DFT results

Compound  Space group  System  Functional  Result  lab value
aluminum antimonide  -  isolated sheet, -0.75% in-plane uniaxial strain perpendicular to the shortest lattice vector  GGA-PBEsol  wavenumber of the lowest-lying optical phonon at the Brillouin zone centre (negative if imaginary) 52.28 cm-1  -
BBe2CsF2O3  R32  -  GGA-PBEsol  wavenumber of the lowest-lying optical phonon at the Brillouin zone centre (negative if imaginary) 68.20 cm-1; average ε_∞ 2.341; directionally averaged long-wavelength refractive index 1.530; extraordinary minus ordinary refractive index -0.067  size of the birefringence 0.0614 (single crystal, at 546 nm)
InN2Sc  R-3m  (11-20) in-plane biaxial strain of +3%  PET-OMat-S (machine-learned potential)  wavenumber of the lowest-lying optical phonon at the Brillouin zone centre (negative if imaginary) 95.32 cm-1  -
N7Nb3Zr4  C2/m  -  PET-MAD-S 1.6 (machine-learned potential)  wavenumber of the lowest-lying optical phonon at the Brillouin zone centre (negative if imaginary) 91.86 cm-1  -